Simulation summary

beta-Si3N4 in P63/m, #176, Ir_i, charge 0, spin 1/2, about C1 symmetry, nucleus: N with 3 Si at 1.74 to 1.79 Å and 1 Ir at 2.43 Å, 2.43 Å from the atom with the most spin; r2SCAN on HSE06 geometries; C_Q(¹⁴N): -1.32 MHz; net spin within the atom's Voronoi cell: 0.134 electrons
wurtzite AlN in P63mc, #186, Mg_Al-Li_Al pair, charge -1, spin 1, about Cs symmetry, nucleus: N with 3 Al at 1.90 to 1.91 Å and 1 Li at 2.23 Å, 3.48 Å from the atom with the most spin; r2SCAN on HSE06 geometries; C_Q(¹⁴N): 5.11 MHz; net spin within the atom's Voronoi cell: 0.703 electrons
ferroelectric orthorhombic HfO2, N_O-Al_Hf pair, charge +1, spin 1/2, on the O site with 3 Hf at a mean 2.10 Å, about C1 symmetry, nucleus: N with 1 O at 1.41 Å, 1 Al at 1.93 Å and 1 Hf at 2.34 Å, part of the defect and with the most spin; r2SCAN on HSE06 geometries (remark: the electron may be partly the host's own); C_Q(¹⁴N): -6.76 MHz; net spin within the atom's Voronoi cell: 0.801 electrons
sinoite (Si2N2O), Co_Si, charge -1, spin 2, about C1 symmetry, nucleus: N with 2 Si at 1.68 Å and 1 Co at 1.88 Å, 1.88 Å from the atom with the most spin; r2SCAN on HSE06 geometries; C_Q(¹⁴N): -0.67 MHz; net spin within the atom's Voronoi cell: 0.229 electrons
HfSiO4 in I41/amd, N on O's site next to Ti on Hf's site, charge 0, spin 1/2, about Cs symmetry, nucleus: N with 1 Si at 1.73 Å, 1 Ti at 2.06 Å and 1 Hf at 2.31 Å, part of the defect and with the most spin; r2SCAN on HSE06 geometries; C_Q(¹⁴N): 5.53 MHz; net spin within the atom's Voronoi cell: 0.855 electrons
cubic BN, V_N-C_B pair, charge +1, spin 1/2, about C3v symmetry, nucleus: N with 4 B at 1.52 to 1.57 Å, 4.09 Å from the atom with the most spin, mean of 3 alike; r2SCAN on HSE06 geometries; C_Q(¹⁴N): 0.28 MHz; net spin within the atom's Voronoi cell: 0.015 electrons
wurtzite GaN in P63mc, Mg on Ga's site next to P on N's site, charge 0, spin 1/2, about C3v symmetry, nucleus: N with 4 Ga at 1.95 to 1.96 Å, 3.26 Å from the atom with the most spin, mean of 3 alike; r2SCAN on HSE06 geometries; C_Q(¹⁴N): 0.37 MHz; net spin within the atom's Voronoi cell: 0.050 electrons